## Li6PdH8 (space group Fm-3m)
DFT (r2SCAN) results
largest atomic moment: 0.37 μB
magnetisation: 0.00 T
size of the spin polarisation at Fermi level: 0.00 %
lead of parallel spins over the best other order: -19 meV per magnetic atom

## Mg2SeS (space group R3m)
DFT (r2SCAN) results
calculated least direct gap: 3.41 eV

## TiCd2PbO6 (space group R3), (01-12) surface
DFT (r2SCAN) results
surface energy: 1.00 J/m²

## GaOs2Sc (space group Fm-3m)
DFT (r2SCAN) results
bulk modulus: 210 GPa

## Ba15SrBi8Al8O48 (space group F-43m)
DFT (r2SCAN) results
density: 7.46 g/cm³
energy above competing phases: 36 meV/atom
cohesive energy: 5.14 eV/atom

## NiBaC2 (space group P4_1), temperature: 600, bands: hse06, carriers: holes, doping: 19
r²SCAN's bands fitted to HSE06's (with spin-orbit coupling) results
band gap of the bands used, in HSE06 with spin-orbit coupling: 1.60 eV

## Pd8Ge (space group I4/mmm)
DFT (r2SCAN) results
calculated band gap: 0.00 eV

## LiInO2 (space group Pna21)
DFT (r2SCAN) results
static dielectric constant: 7.9